Computed values

Rb4TiPtH12 (space group P-3m1) by DFT-PBEsol → electron effective mass m* 3.72 m₀